DFT results

1. B2 CoAl: DFT (PBE) (remark: doubtful) mean Fermi speed 2.795 10⁵ m/s
2. rock-salt KI: PBE0@PBE calculated minimum direct band gap 5.731 eV; vs experimental value: band gap = 6.34 eV (rock salt, mostly low-temperature values)
3. B2AsSb (P-4m2, no. 115): rSCAN mean atomic volume 15.9 Å^3/atom
4. Ta (Im-3m), at 16 GPa: DFT (PBE) mean density of states in a window of roughly ±0.2 eV centred on E_F 1.253 states/eV per atom, mean Fermi speed 6.376 10⁵ m/s